{"compound": "Al1 La2 Si2", "space_group": "#63", "method": "DFT-r2SCAN", "volume [Å³ per atom]": 24.4}
{"compound": "F6 Hf1 Hg1", "space_group": "#148", "method": "r2SCAN0", "volume [Å³ per atom]": 18.4}
{"compound": "Cu2 F1 H1 O2", "space_group": "#9", "method": "DFT-r2SCAN", "volume [Å³ per atom]": 12.4}
{"compound": "F8 Ge1 Hf1", "space_group": "#15", "method": "r2SCAN+rVV10", "volume [Å³ per atom]": 13.1}
{"compound": "F6 K1 Li1 Ti1", "space_group": "#129", "system": "spin polarisation off", "method": "r2SCAN+U", "volume [Å³ per atom]": 13.8}
{"compound": "Ag1 Cs2 F6 Mn1", "space_group": "#136", "method": "DFT-r2SCAN", "volume [Å³ per atom]": 17.4}
{"compound": "Cl10 K4 O1 Re2", "space_group": "#139", "method": "DFT-r2SCAN", "volume [Å³ per atom]": 26.1}
{"compound": "Fe1 Nb1", "space_group": "#221", "method": "DFT-r2SCAN", "volume [Å³ per atom]": 14.6}
{"compound": "Cd4 La1", "space_group": "#139", "method": "DFT-r2SCAN", "volume [Å³ per atom]": 24.7}
{"compound": "CeRh2Hg", "space_group": "Fm-3m", "method": "DFT-PBE", "volume [Å³ per atom]": 18.9}
{"compound": "As1 La2 Rh1 Te1", "space_group": "#194", "method": "DFT-PBE", "volume [Å³ per atom]": 27.2}
{"compound": "Cs1 I3 Na2", "space_group": "#71", "method": "r2SCAN+rVV10", "volume [Å³ per atom]": 41.5}